Computed values

DFT (r2SCAN) predicts that SnAuLa in P63mc has a density of 9.53 g/cm³, an energy above competing phases of -80 meV/atom, a cohesive energy of 4.49 eV/atom and a states at Fermi level of 0.11 per eV per atom.
BEEF-vdW gives H in an interstitial position (H_i) in Ga8CoHf2 in P4/mmm a binding energy of one added H atom of -0.89 eV, a volume that one added H atom takes up of 3.3 Å³ and a change of the cell's net moment with one H atom added of 0.00 μB.
r2SCAN+rVV10 gives the (10-1) surface of KTlF2 in P21/c a surface energy of 0.2 J/m².
DFT (r2SCAN) gives Pr2SiO4CN2 in P-1 a density of 5.05 g/cm³ and an energy above competing phases of -27 meV/atom.